| Formula | Space group | Theory | Result |
|---|---|---|---|
| AgPd2S3 | No. 164 | r2SCAN | electrons per atom (filled shells, Ag 4d) 9.9; band centre from the valence band top (filled shells, Ag 4d) -3.26 eV; electrons per atom (filled shells, Pd 4d) 8.8; band centre from the valence band top (filled shells, Pd 4d) -3.03 eV; electrons per atom (filled shells, S 3p) 4.5; band centre from the valence band top (filled shells, S 3p) -3.07 eV |
| La3Pt4Ga2 | No. 12 | r2SCAN | electrons per atom (filled shells, La 5d) 2.1; band centre from the Fermi level (filled shells, La 5d) -2.84 eV; electrons per atom (filled shells, La 4f) 0.2; band centre from the Fermi level (filled shells, La 4f) -2.28 eV; electrons per atom (filled shells, Pt 5d) 9.0; band centre from the Fermi level (filled shells, Pt 5d) -3.31 eV |
| C22H12MnO8 | P-1 | r2SCAN+rVV10 | electrons per atom (filled shells, Mn 3d) 5.2; band centre from the valence band top (filled shells, Mn 3d) -1.57 eV; electrons per atom (filled shells, H 1s) 0.6; band centre from the valence band top (filled shells, H 1s) -6.70 eV; electrons per atom (filled shells, C 2p) 2.5; band centre from the valence band top (filled shells, C 2p) -5.58 eV |
| Sc5MgZr2 | No. 2 | r2SCAN | electrons per atom (filled shells, Sc 3d) 1.9; band centre from the Fermi level (filled shells, Sc 3d) -0.87 eV; electrons per atom (filled shells, Zr 4d) 3.4; band centre from the Fermi level (filled shells, Zr 4d) -1.00 eV |
| SrAg3In | No. 74 | r2SCAN | electrons per atom (filled shells, Ag 4d) 9.9; band centre from the Fermi level (filled shells, Ag 4d) -4.88 eV; electrons per atom (filled shells, In 5s) 1.5; band centre from the Fermi level (filled shells, In 5s) -5.43 eV; electrons per atom (filled shells, In 5p) 2.6; band centre from the Fermi level (filled shells, In 5p) -2.61 eV |
| NbAs2 | No. 12 | r2SCAN | electrons per atom (filled shells, Nb 4d) 4.3; band centre from the Fermi level (filled shells, Nb 4d) -2.62 eV; electrons per atom (filled shells, As 4s) 1.6; band centre from the Fermi level (filled shells, As 4s) -11.00 eV; electrons per atom (filled shells, As 4p) 3.4; band centre from the Fermi level (filled shells, As 4p) -3.26 eV |
| C20H12N2O4Pb | No. 2 | r2SCAN+rVV10 | electrons per atom (filled shells, Pb 6p) 1.0; band centre from the valence band top (filled shells, Pb 6p) -2.48 eV; electrons per atom (filled shells, C 2p) 2.7; band centre from the valence band top (filled shells, C 2p) -5.08 eV; electrons per atom (filled shells, O 2p) 4.7; band centre from the valence band top (filled shells, O 2p) -2.91 eV |
| BaGd2CoO5 | No. 71 | r2SCAN+U | electrons per atom (filled shells, Co 3d) 7.2; band centre from the valence band top (filled shells, Co 3d) -2.87 eV; electrons per atom (filled shells, O 2p) 5.0; band centre from the valence band top (filled shells, O 2p) -2.72 eV |